First-principles data

Calculations on a neutral vacancy on the lanthanum sublattice (12-fold site) in La2Ag2Sn3 in P21/m (28-atom host supercell, chemical potentials taken from the elemental phases) with LDA (remark: doubtful: it includes the strain energy of another functional's geometry) yield an E_form of 3.7 eV.
With PET-OMat-S (machine-learned potential), we obtain for neutral sulfur on the thallium site in Cu4TlS3 in P4/mmm (32-atom host supercell, chemical potentials taken from the elemental phases) an E_form of 1.4 eV.
Calculations on a neutral Mg vacancy (next to 2 In and 10 Mg) in Mg8In in I4/mmm (27-atom cell, Mg-rich) with r2SCAN yield an E_form of 0.8 eV.
With PET-OMAD-S (machine-learned potential), we obtain for a neutral vacancy on the scandium sublattice (site 2 of 2) in MgSc2TaN4 in P2/m (32-atom host supercell, chemical potentials taken from the elemental phases) an E_form of 5.7 eV.
Calculations on a neutral Co-on-Ni antisite in Fe4Co3Ni in Pmmm (32-atom cell, from the pure elements) with r2SCAN yield an E_form of -0.5 eV.
Calculations on a neutral N vacancy in Sc3ZnN in Imma (30-atom cell, from the pure elements) with r²SCAN+D3(BJ) (remark: doubtful: it includes the strain energy of another functional's geometry) yield an E_form of 5.2 eV.
Calculations on a neutral As vacancy in GaBAsSb in Pmm2 (32-atom cell, from the pure elements) with vdW-DF-C09 (remark: doubtful: it includes the strain energy of another functional's geometry) yield an E_form of 0.4 eV.
With SevenNet-l3i5 (machine-learned potential), we obtain for a neutral vacancy on the oxygen sublattice (next to 1 Ta and 1 Ti) in K3TiTa2O9 in P-3m1 (30-atom host supercell, chemical potentials taken from the elemental phases) an E_form of -0.1 eV.